Computed values

Task: estimate the r2SCAN meta-GGA result for strontium-site yttrium (YSr) in cubic SrTiO3 (Pm-3m).
Answer: shortest Y–O bond length, q = +1 2.37 Å and Y dopant offset from the lattice site at q = +1 0.20 Å